Computed values

* rhombohedral Zr5C4O (R-3m), (0001) face: r2SCAN F adsorption energy (r2SCAN) -3.322 eV
* hexagonal RhNiMg4 (P6222), (20-23) face, non-spin-polarized: r2SCAN+rVV10 workfunction 3.78 eV
* monoclinic ZnAuMg2 (P21/m): r2SCAN density 7.16 g/cm3, energy above the convex hull of competing phases 30 meV/atom, N(EF) 0.29 per eV per atom
* Ag8PbCd3Si4Te8Se8 (C2): G0W0 with spin-orbit coupling calculated bandgap 1.49 eV